DFT results

- reaction Ni(dmap)* → Ni* + dmap* on Ni-terminated δ-Ni2Si(100) (axes b < a < c), dmap: 1-dimethylamino-2-propoxide: rev-vdW-DF2 nickel-nitrogen distance in the activated complex (bond being broken) 2.77 Å, abs(ν_imag) at the TS, rigid slab 102 1/cm, net atomic Bader charges summed over the adsorbate in the transition state -0.52 e, ZPE correction to the forward barrier -0.09 eV